Computed values

When the v_O–C_O pair in bixbyite indium oxide (space group #206) (charge 0, C1 symmetry) is calculated with PBEsol at r2SCAN's lattice (remark: the defect has a further local mode, which wasn't calculated), the mean distance from C to 3 In neighbours (for the defect's C) is 2.127 Å.